DFT results

C$_{12}$H$_{12}$AuClF$_{6}$N$_{3}$P [P$\bar{1}$, No. 2] by r2SCAN+rVV10 → Au-site V$_{zz}$ 20.1 ×10²¹ V/m², gold electric field gradient (EFG) asymmetry parameter 0.22, magnitude of the Au quadrupole coupling constant 266 MHz, highest ν$_{NQR}$(Au) 134 MHz
Au$_{6}$Nb$_{2}$Hf [R$\bar{3}$m, No. 166] by DFT-r2SCAN → magnitude of the Nb quadrupole coupling constant 6.35 MHz, highest ν$_{NQR}$(Nb) 1.06 MHz, Au-site V$_{zz}$ 17.4 ×10²¹ V/m², gold electric field gradient (EFG) asymmetry parameter 0.27, magnitude of the Au quadrupole coupling constant 230 MHz, highest ν$_{NQR}$(Au) 116 MHz
IrCuAgO$_{4}$ [Imma, No. 74], 193Ir Mössbauer effect by DFT-r2SCAN → Mössbauer quadrupole splitting of iridium 2.68 mm/s, Ir-site V$_{zz}$ 16.0 ×10²¹ V/m², iridium electric field gradient (EFG) asymmetry parameter 0.74
FePO$_{4}$ [P6$_{4}$22, No. 181] by r2SCAN with spin–orbit coupling → local orbital moment on Fe for spin quantisation along the c axis 0.014 μB, orbital moment of Fe for a-axis magnetisation 0.014 μB
HfGeS$_{4}$ [Cmc2$_{1}$, No. 36] by r2SCAN+rVV10 → Hf RMS displacement per axis at 0 K 0.031 Å, Ge RMS displacement per axis at 0 K 0.042 Å, S RMS displacement per axis at 0 K 0.051 Å
PtCs$_{3}$O$_{2}$ [Pnnm, No. 58] by r2SCAN+rVV10 → mean Bader atomic volume of cesium 34.7 Å3, mean Bader atomic volume of platinum 33.1 Å3, mean Bader atomic volume of oxygen 15.9 Å3
SrGeTeO$_{6}$ (0001) deposited on trigonal La$_{2}$O$_{3}$ (0001) by r2SCAN+rVV10 → interfacial dipole -2.35 eV
Co$_{5}$Si$_{2}$B [I4/mcm, No. 140] by r2SCAN with spin–orbit coupling → magnetocrystalline anisotropy energy per unit volume 0.40 MJ/m³, MAE 0.040 meV per magnetic atom, μ₀H_K 1.3 T, hardness parameter κ 0.92, upper bound on (BH)_max 118 kJ/m³